Simulation summary

We ran LAK on an O vacancy in a stack of monoclinic HfO2(010) between Mo(110) electrodes with 5.6 more O per nm² (4.3 Å from the electrode's outer plane at interface 2, in the monoclinic HfO2, at a site bonded to 4 Hf, 9.4×10¹³ per cm²) (remark: one site in one model; only metastable here; unstable Bader basins) and found that its number of Bader electrons that the electrode gains from the defect is 0.03.
We ran HSE06 on oxygen vacancy in TiN(001)/m-HfO2(010)/TiN(001) stack with oxygen content raised by 3.7 atoms per nm² (within the monoclinic HfO2 layer, d = 9.2 Å from the electrode's outermost plane, interface 2, 3 Hf neighbours, 9.4×10¹³ cm^-2) (remark: one site in one model; another charge is nearly as low) and found that its number of Bader electrons that the electrode gains from the defect is 1.18 and its shortest distance across the vacancy, Hf-Hf is 3.67 Å.
When N_O in the TiN(001)/a-Ta2O5/TiN(001) stack (2.1 Å from the terminating plane of the electrode at interface 1, local bonding 2 Ta + 1 Ti, density per area 8.6×10¹³ cm⁻²) is calculated with HSE06 (remark: one site in one model), the number of Bader electrons that the electrode gains from the defect is -0.32 and the Bader charge of the N atom is -1.56 e.
When H_O in orthorhombic Hf0.5Zr0.5O2 between TiN(111) electrodes with 5.6 extra O per nm² (1.9 Å from the terminating plane of the electrode at interface 1, local bonding 2 Hf + 3 Ti, density per area 6.3×10¹³ cm⁻²) is calculated with r2SCAN (remark: one site in one model), the number of Bader electrons that the electrode gains from the defect is 0.21, the length of the H atom's shortest bond, to Hf is 1.98 Å and the Bader charge of the H atom is -0.69 e.
We ran HSE06 on interstitial H in a stack of amorphous Al2O3 between Mo(110) electrodes with 6.2 more O per nm² (d = 1.1 Å from the electrode's outermost plane, interface 1, 8.9×10¹³ cm^-2) (remark: one site in one model) and found that its number of Bader electrons that the electrode gains from the defect is -0.43 and its Bader charge of the H atom is -0.48 e.
We ran r2SCAN on the Y_Al substitution in the TiN(001)/amorphous Al2O3/TiN(001) sandwich containing 5.2 extra O per nm² (3.6 Å from the electrode's outer plane at interface 1, in the amorphous Al2O3, at a site bonded to 1 N + 5 O, 8.6×10¹³ per cm²) (remark: one site in one model; the defect moves or rebonds away from this site) and found that its number of Bader electrons that the electrode gains from the defect is -0.14, its length of the Y atom's shortest bond, to O is 2.2 Å and its Bader charge of the Y atom is 2.29 e.
We ran r2SCAN on an oxygen vacancy in a stack of a-HfO2 between two TaN(001) electrodes (1.9 Å from the terminating plane of the electrode at interface 2, local bonding 2 Hf + 1 Ta, density per area 8.0×10¹³ cm⁻²) (remark: one site in one model; the defect moves or rebonds away from this site) and found that its number of Bader electrons that the electrode gains from the defect is 1.02 and its shortest distance across the vacancy, Hf-Hf is 3.19 Å.
When an oxygen vacancy in an O-excess (5.6 nm⁻²) stack of monoclinic HfO2(010) between W(110) electrodes (1.8 Å from the terminating plane of the electrode at interface 1, local bonding 2 Hf + 2 W, density per area 9.4×10¹³ cm⁻²) is calculated with PBEsol (remark: one site in one model), the number of Bader electrons that the electrode gains from the defect is 1.09.